DFT results

Formula  Space group  Theory  Calculated smallest direct gap [eV]
cadmium tungsten sulfide (CdWS$_{4}$)  I4$_{1}$/a, no. 88  HSE06  1.987
Sn2Sc2S5  P-3m1  HSE06  1.118